DFT results

CuMo$_2$O$_7$(10$\bar{1}$) slab (space group P$\bar{1}$), on: anion by r²SCAN+U => adsorption energy of H on an anion -0.81 eV
Sr$_5$V$_3$O$_{13}$(0001) slab (space group P6$_3$/m), on: anion by r²SCAN+U => adsorption energy of H on an anion -2.81 eV
Gd$_2$Th$_2$UO$_{10}$(11$\bar{2}$) slab (space group C2/m) by r²SCAN => adsorption energy of H on an anion -0.88 eV
AlTi$_{15}$O$_{32}$(010) slab (space group Cm), on: anion by r²SCAN+U => adsorption energy of H on an anion -2.93 eV
γ′-V2O5 (space group Pnma), (100) surface, on: anion by r²SCAN+U => adsorption energy of H on an anion -0.87 eV
ordered Sn$_{0.25}$Ge$_{0.75}$O$_2$(011) slab (space group Immm) by r²SCAN => adsorption energy of H on an anion 0.06 eV
Sc4V2O11 (space group P-1), (02-1) surface, on: anion by r²SCAN+U => adsorption energy of H on an anion -0.58 eV
CuSc$_4$Nb$_5$O$_{20}$(010) slab (space group P2/c), on: anion by r²SCAN => adsorption energy of H on an anion -2.38 eV
Sr$_8$ScV$_3$O$_{16}$(001) slab (space group P$\bar{1}$), on: anion by r²SCAN+U => adsorption energy of H on an anion -0.89 eV
MgFe$_2$O$_4$ (magnesium ferrite) (space group P4$_1$22), (001) facet, on: anion by r²SCAN => adsorption energy of H on an anion -1.74 eV
AgS$_2$O$_7$ (silver(II) disulfate) (space group C2/c), (110) facet, on: anion by r²SCAN => adsorption energy of H on an anion -1.23 eV
TlBa$_2$SbO$_6$(31$\bar{1}$) slab (space group C2/m), on: anion by r²SCAN => adsorption energy of H on an anion -1.59 eV